Simulation summary

r2SCAN+rVV10 predicts that Au(111) on GaPO4(01−12) (berlinite structure) has an interface distance d_int of 2.54 angstrom.

r2SCAN+rVV10 with HSE06 band edges gives the WN (10-10) (P-6m2)/GeO2 (100) (P42/mnm) contact (remark: this method failed a lab check: a barrier's change between two metals on one substrate) a Schottky barrier height for electrons of 0.03 eV and a Schottky barrier height for holes of 3.72 eV.

r2SCAN+rVV10 predicts that Co2Si (001) (Pnma) on top of WSe2 (0001) (P63/mmc) (remark: this method failed a lab check: work of separation) has a work of separation per unit area of 0.72 J/m².

r2SCAN+rVV10 gives Ir3Ge7 (100) (Im-3m) on top of C (0001) (P63/mmc) a work of separation per unit area of 0.32 J/m², a shortest interatomic distance across the interface of 2.33 angstrom and a contact potential difference V_CPD of 0.33 eV.

r2SCAN+rVV10 gives NdBO3 (101) (Pnma) on top of AgYTe2 (001) (P-421m) a work of separation per unit area of 1.06 J/m², a shortest interatomic distance across the interface of 2.20 angstrom and an interface dipole potential of -1.74 eV.

DFT-r2SCAN predicts that crystalline V3WN4 on top of a-ZrO2, interfacial oxygen 4.5 nm⁻² (remark: a learned potential made the glass; this method failed its lab check) has an effective metal work function of 4.759 eV.

r2SCAN+rVV10 predicts that BaHfN2 (001) (P4/nmm) on top of CuPN2 (101) (I-42d) has a work of separation per unit area of 1.72 J/m², a shortest interatomic distance across the interface of 1.84 angstrom and an interface dipole potential of -3.50 eV.

r2SCAN+rVV10 with HSE06 band edges predicts that the CuAu3 (100) (Pm-3m)/TeO2 (100) (P41212) contact (remark: this method failed a lab check: a barrier's change between two metals on one substrate) has a Schottky barrier height for electrons of 1.84 eV and a Schottky barrier height for holes of 2.28 eV.